LuIr [P63/mmc], -1.2% uniaxial strain along [0001]
functional: r2SCAN
density of states within about 0.2 eV of the Fermi energy: 0.942 states/eV per atom
avg. Fermi velocity v_F: 3.702 10⁵ m/s
strain energy: 0.699 meV/atom
uniaxial stress (tension positive): -1.001 GPa

WPtHg [P4/nmm], on the lattice of WPtAg
functional: rev-vdW-DF2
density of states within about 0.2 eV of the Fermi energy: 0.486 states/eV per atom

PtZn2Si [P63/mmc], on the lattice of PtZn2Al
functional: PBEsol
density of states within about 0.2 eV of the Fermi energy: 0.210 states/eV per atom

Ti2Ir3Ga [P4/mmm]
functional: revTPSS
density of states within about 0.2 eV of the Fermi energy: 1.023 states/eV per atom

V4IrAu [P4/mmm]
functional: WC
density of states within about 0.2 eV of the Fermi energy: 1.554 states/eV per atom

TaHfV2N4 [Pmm2]
functional: HSE12s
density of states within about 0.2 eV of the Fermi energy: 0.380 states/eV per atom

YPd6Zn [P4/mmm]
functional: AM05
density of states within about 0.2 eV of the Fermi energy: 0.960 states/eV per atom

Mo4CoSi [I422]
functional: r2SCAN
density of states within about 0.2 eV of the Fermi energy: 0.943 states/eV per atom
orientationally averaged unscreened plasma frequency: 3.028 eV
in-plane Drude plasma frequency: 3.072 eV
Drude plasma energy ħω_p along the c axis: 2.938 eV
direction-averaged ρλ: 14.08 10⁻¹⁶ Ω m²
ρλ perpendicular to the c-axis: 14.18 10⁻¹⁶ Ω m²

Ag2CuSn [P4/mmm]
functional: HISS+SOC
density of states within about 0.2 eV of the Fermi energy: 0.256 states/eV per atom
avg. Fermi velocity v_F: 12.74 10⁵ m/s

Y2RuP [Amm2]
functional: LDA
density of states within about 0.2 eV of the Fermi energy: 0.537 states/eV per atom
avg. Fermi velocity v_F: 3.360 10⁵ m/s

LaPt2Al2 [P4/mmm]
functional: HSE06
density of states within about 0.2 eV of the Fermi energy: 0.529 states/eV per atom

CdHfAs2 [R-3m], on the lattice of MgHfAs2
functional: PBEsol
density of states within about 0.2 eV of the Fermi energy: 0.271 states/eV per atom
avg. Fermi velocity v_F: 5.704 10⁵ m/s

VPd2Au [P4/mmm], +0.75% uniaxial strain along [100]
functional: PBEsol
density of states within about 0.2 eV of the Fermi energy: 0.849 states/eV per atom
avg. Fermi velocity v_F: 4.223 10⁵ m/s
strain energy: 0.659 meV/atom
uniaxial stress (tension positive): 1.791 GPa

ReInAl2 [I4/mmm], on the lattice of MnInAl2
functional: PBEsol+SOC
density of states within about 0.2 eV of the Fermi energy: 0.589 states/eV per atom

dinickel silicide (Ni2Si) [Fm-3m], on the lattice of Ir2Si
functional: r2SCAN+rVV10
density of states within about 0.2 eV of the Fermi energy: 0.563 states/eV per atom
avg. Fermi velocity v_F: 5.182 10⁵ m/s
spin polarization ratio near the Fermi energy: 25.96 %
max. atomic spin moment m_s: 0.206 Bohr magnetons

MoNiSi2 [P4/nmm]
functional: PBEsol
density of states within about 0.2 eV of the Fermi energy: 0.235 states/eV per atom
polycrystalline shear modulus in the Voigt-Reuss-Hill approximation: 117.4 GPa
Young's modulus (Voigt–Reuss–Hill average): 296.8 GPa
c11: 333.0 GPa
c12: 176.3 GPa
c13: 137.3 GPa

Sr2NiCu [R3m]
functional: PBEsol
density of states within about 0.2 eV of the Fermi energy: 0.753 states/eV per atom
polycrystalline shear modulus in the Voigt-Reuss-Hill approximation: 11.54 GPa
Young's modulus (Voigt–Reuss–Hill average): 30.25 GPa
c11: 65.15 GPa
c12: 25.45 GPa
c13: 10.65 GPa

Sc3In2Al [P4/mmm]
functional: rev-vdW-DF2
density of states within about 0.2 eV of the Fermi energy: 0.876 states/eV per atom

LaMgNi2Ga2 [P-3m1], at 3 GPa
functional: AM05
density of states within about 0.2 eV of the Fermi energy: 0.606 states/eV per atom

Ta4Nb3V [P4/mmm]
functional: LDA
density of states within about 0.2 eV of the Fermi energy: 1.530 states/eV per atom

MgHf4InN2 [P-6m2]
functional: HSE06
density of states within about 0.2 eV of the Fermi energy: 0.332 states/eV per atom

FeMn4 [I4/m], on the lattice of FeNi4
functional: PBEsol+SOC
density of states within about 0.2 eV of the Fermi energy: 1.621 states/eV per atom
max. atomic spin moment m_s: 0.018 Bohr magnetons

Ta5Sn [Cmmm]
functional: OFR2
density of states within about 0.2 eV of the Fermi energy: 0.688 states/eV per atom

Cr3Si-type Ta3Pt
functional: WC
density of states within about 0.2 eV of the Fermi energy: 1.223 states/eV per atom